Within r²SCAN+rVV10 and r²SCAN, orthorhombic zinc chloride is found to have an αe of 2.18, an Eb (electron polaron) of 60 meV, an electron-polaron mass m_pol of 0.66 m_0, a valence-band Fröhlich constant of 4.61, a binding energy E_pol of a hole polaron of 132 meV and an average energy of the polar longitudinal-optic modes of 27 meV.